amorphous In-Ga-Zn oxide (In:Ga:Zn = 5:1:3), In atom (bonded to 5 O; to 6 O without the defect; 2.46 Å from the defect) at an O vacancy (charge +2; the missing O was bonded to 2 In and 2 Zn; nearest metals In at 2.3 Å, In at 2.5 Å, Zn at 2.5 Å, Zn at 2.7 Å and Zn at 2.8 Å) / r²SCAN (remark: such values missed their lab check, which had only other elements; a learned potential made the glass; includes a lasting rearrangement of the glass) / quadrupole coupling C_Q of ¹¹⁵In: -262 MHz / field-gradient asymmetry η: 0.19
cubic Sc2O3 (space group Ia-3), Al on Sc's site next to Zr on Sc's site, in its lowest form at each charge / HSE (remark: the supercell may bias an open shell's anisotropy; its two charges lie on unlike sites or axes; not checked against measurements) / transition level above the valence band top at a hydrostatic volume change of -1.5% (+1/0): 5.123 eV / transition level above the valence band top at a hydrostatic volume change of +1.5% (+1/0): 5.073 eV / transition level above the valence band top at -2% biaxial strain in the (001) plane in the most favourable orientation (+1/0): 5.062 eV / transition level above the valence band top at +2% biaxial strain in the (001) plane in the most favourable orientation (+1/0): 4.963 eV / transition level above the valence band top at -1% strain under uniaxial stress along [110] in the most favourable orientation (+1/0): 5.086 eV / transition level above the valence band top at +1% strain under uniaxial stress along [110] in the most favourable orientation (+1/0): 5.068 eV